Calculated properties

[AM05] Be1 Mg1 Se2 (P-4m2) (remark: doubtful: it includes the strain energy of another functional's geometry): E_mix (ref. MgSe and BeSe, both F-43m) = 74.31 meV/atom